Q: What does r2SCAN+D3(BJ) give for In2Te4S in C2/m (remark: doubtful: the cell and its end members may not have kept one structure)?
A: The energy of mixing from In2Te5 and In2S5 in the C2/m structure is 110.8 meV/atom.

Q: What does r2SCAN+D3(BJ) give for In2Te2S3 in C2/m (remark: doubtful: the cell and its end members may not have kept one structure)?
A: The energy of mixing from In2Te5 and In2S5 in the C2/m structure is -25.89 meV/atom.